Calculations on the decomposition of surface-bound W(OH)F4 to surface-bound WOF4 and hydrogen adatom on W(110) with optB88-vdW//rev-vdW-DF2 (remark: this method puts whole depositions too far uphill) yield a reaction energy with each species adsorbed separately of -0.82 eV. Calculations on a Zn atom (neighbours O at 1.89, 1.93 and 2.14 Å; H at 1.67 Å; nearest metal Zn at 2.80 Å; 1.67 Å from the defect) at an O vacancy holding one H (charge -1; as H on metal; the missing O was bonded to 1 In and 2 Zn; nearest metals Zn at 1.2 Å, In at 1.9 Å, Zn at 2.1 Å, Ga at 3.1 Å and Zn at 3.7 Å) in amorphous InGaZnO4 with a low mass density of 5.53 g cm⁻³ with DFT (r2SCAN) (remark: not checked against measurements; a learned potential made the glass; metals trap two of the electrons, and in HSE06 such forms are almost never as stable as charge +1; includes a lasting rearrangement of the glass; without the cell's charged background, about 0.2 eV higher per unit of positive charge; with the core hole its sign may differ) yield a Zn 1s BE shift (initial state only) vs. mean Zn BE of the defect-free film of 0.52 eV and an initial-state Zn 1s core-level binding energy shift relative to the same atom in the defect-free structure of 0.53 eV. Calculations on the Al-terminated θ-CuAl2(110) / about 5 Å of melt-quenched TiN / Al-terminated θ-CuAl2(110) junction (most stable of 3 small samples, stacking sequence given bottom to top, close-packed rows aligned) with r2SCAN + Landauer transport (remark: this method missed its lab check on sharp joins of pure metals; a learned potential made the glass; the film has reacted with the leads; may not be converged) yield a specific resistance of 3.75 fΩ m², an average reflection probability R of 76.9 % and a Landauer conductance per unit area of 0.2050 ×10¹⁵ S/m². Calculations on the reaction [C4H12NSi]* + Mo(C6H6)2 → [C4H12NSi]Mo(C6H6)* + C6H6 at a full inhibitor layer of bis(dimethylamino)dimethylsilane (bound by SiMe2(NMe2)2 + H* → SiC4H12N* + C2H7N; 2.1 per nm²) on a-SiO2 with a surface OH coverage of 4.1 per nm² (in-plane cell area 1.45 nm², pressure of the gas 10 Pa) with transition-state theory on HSE06-D3(BJ)//r2SCAN+rVV10 (remark: not checked against measurements; a structure isn't fully relaxed; from a constrained structure, not a true saddle; one patch of a glass that a learned potential made; the slab has a lower form; with estimated vibrations) yield a log10 of the reaction probability per impingement at T = 250 °C of -19.3. With HSE06 (partly with r2SCAN force constants) + T-matrix and Boltzmann transport, we obtain for B substituting for Si in zinc-blende GeSi (F-43m) (ordered approximant, net defect charge -1 e, 1×10²⁶ defects/m³, e-ph scattering omitted) (remark: the same calculation in r2SCAN missed its lab check on dopants that give free carriers; the real, disordered material conducts heat much less well) a relative decrease in lattice thermal conductivity κ_L at 300 K of 21 % and an additional thermal resistivity at 300 K of 2.0 m K/kW. Calculations on AlHI2_ads → AlHI_ads + I_ads on aluminum-terminated Al3Ta(110) with r2SCAN+rVV10//rev-vdW-DF2 (remark: this method puts whole depositions too far uphill) yield a reaction energy with each species adsorbed separately of 0.57 eV. With r2SCAN-D4//ωB97X-D3(BJ), we obtain for the gas-phase DEA reaction IrOBr + e⁻ → IrBr + O⁻ (remark: not checked against measurements) a thermochemical threshold at 0 K of 3.98 eV. With HSE06 (partly with r2SCAN force constants) + T-matrix and Boltzmann transport, we obtain for an interstitial N atom in zinc-blende BAs (defects of charge +1 at 1 × 10²⁰ cm⁻³, no scattering by free electrons or holes) (remark: the same calculation in r2SCAN missed its lab check on dopants that give free carriers; from a small supercell, whose images affect the defect strongly; rough, as an atom is too loosely held to be harmonic) a lattice thermal conductivity at 300 K with defect scattering from force-constant changes only (defect mass neglected) of 158 W/(m·K). With r2SCAN+rVV10, we obtain for the reaction Ta(NMe2)5 → Ta(NMe2)4* + NMe2* (Ta(NMe2)5 = pentakis(dimethylamido)tantalum) on bare Ru(0001) (1.01 nm² cell) (remark: crowded by its periodic images) a Ta–N separation at the saddle point for the bond that breaks of 2.84 Å and a minimum possible magnitude of the transition state's imaginary frequency of 27 cm-1. With RPBE on rescaled PBEsol geometries, we obtain for the type-B close-packed step edge with a triangular microfacet on the N-terminated (111) face of TiN (Fm-3m) (single-height unreconstructed steps separated by 13.8 Å terraces on (332), edge termination ranked second in stability by PBEsol at the centre of the chemical potential window, lowest coordination number 2 on N, surplus of 0.33 N atoms per period with respect to bulk and terraces) (remark: such dipoles came out smaller than the few measured ones) a step-induced dipole moment μ per edge repeat (μ > 0 lowers the work function) of -0.149 D. Calculations on a single Cu adatom on Mo(110) with transition-state theory on RPBE with r2SCAN+rVV10's prefactor (remark: the same calculation in r2SCAN+rVV10 missed its lab check on barriers) yield a Γ_hop per path in the easiest direction at 25 °C of 3.4e+08 s⁻¹, a Γ_hop per path in the easiest direction at 100 °C of 1.7e+09 s⁻¹, a Γ_hop per path in the easiest direction at 250 °C of 1.1e+10 s⁻¹ and a Γ_hop per path in the easiest direction at 400 °C of 3e+10 s⁻¹. With r2SCAN+rVV10, we obtain for V adatom on a free-standing 1T-PtSe2 monolayer containing a single top-layer Se vacancy (landing site for approach from below) a Bader charge of V of 1.06 e, an atomic moment of vanadium by Hirshfeld analysis of 3.01 μ_B, a spin moment of the whole cell (N↑ − N↓) of 3 μ_B and a shortest V–Se distance d_min of 2.49 Å.